Simulation summary

HSE06 predicts that the (11$\bar{2}$0) surface of Al$_2$NP (P3m1, No. 156) (slab thickness = 5.2 Å) has a calculated direct gap E$_g$,dir of 2.484 eV. HSE06 gives trirutile lithium hexafluorotitanate a calculated direct gap E$_g$,dir of 6.674 eV. PBE predicts that CuInPI (R3m, No. 160) has a calculated direct gap E$_g$,dir of 0.676 eV. PBEsol gives the (001) surface of CaC2-type barium dioxide (slab thickness = 13.7 Å) a calculated direct gap E$_g$,dir of 2.106 eV.